OH-terminated α-cristobalite SiO₂(101) with 4.9 single Si-OH groups per nm², band of the Si-O stretch of O bonded to Ru and Si (one mode per cell) at the reacting site before the step O-Ru(C5H5)* + H2O + H2O → O-Ru(OH)* + CpH + H2O (earlier: RuCp2 binds at O-H and loses Cp as CpH), slab model with a cell area of 1.6 nm² / GGA-PBEsol (remark: not checked against measurements) / infrared intensity (per cell, field normal to the surface) 180 km/mol